Task: estimate the G0W0@ωB97X-D3(BJ)//ωB97X-D3(BJ) result for gaseous RhI2 (name: rhodium diiodide) (remark: not checked against measurements; a ground state's spin is unsure).
Answer: ionization energy of occupied level 13, counted from the highest, degenerate levels grouped 20.9 eV and ionization energy of occupied level 14, counted from the highest, degenerate levels grouped 21.4 eV